DFT results

compound	symmetry	case	theory	calculated band gap [eV]
Pb2BiTaO6	P4/mmm	at 3 GPa	PBE	0.00